Simulation summary

transition-state theory on rev-vdW-DF2//r2SCAN+rVV10 run on amorphous SiO2 with 4.1 OH/nm², reaction [C4H9O3P]H* + Ru(EtCp)(dmpd) → [C4H9O3P]Ru(EtCp)* + Hdmpd (Ru(EtCp)(dmpd) = (2,4-dimethylpentadienyl)(ethylcyclopentadienyl)ruthenium) at a full inhibitor layer of butylphosphonic acid (bound by BuPO3H2 + OH* → PC4H10O3* + H2O; 3.4 per nm²), less one molecule per cell,, lateral cell area 1.45 nm², under 10 Pa of gas (remark: not checked against measurements; one patch of a glass that a learned potential made; the slab has a lower form; with estimated vibrations) finished: Arrhenius desorption energy E_des of the gaseous product, T = 250 °C = 1.67 eV, lg(k_des/s⁻¹) for gaseous product desorption, T = 250 °C = 3.5